Computed values

1. Ba2ScNbO6 (Pmm2): r2SCAN volume 14 Å³ per atom
2. γ-Ge3N4 (Fd-3m): HSE06@PBE calculated band gap 3.4 eV
3. Ga6P2AsSb3 (Pm), (001) in-plane biaxial strain of -2.4%: PBEsol lattice constant a 6.952 Å, lattice constant b 4.014 Å, lattice constant c 10.19 Å, density 5.373 g/cm³, mean distance to the nearest neighbour 2.437 Å, shortest distance from P to its first shell of neighbours 2.357 Å
4. PbFCl-type BaFI, +1.6% [100] uniaxial strain, lateral dimensions fixed: PBEsol calculated band gap 3.8 eV